DFT results

Cu4Nb3O12Ta (space group C2, monoclinic)
functional: r²SCAN+D3(BJ)
excess enthalpy over a mechanical mixture of C2/m CuNbO3 and C2/m CuTaO3: -1.819 meV atom⁻¹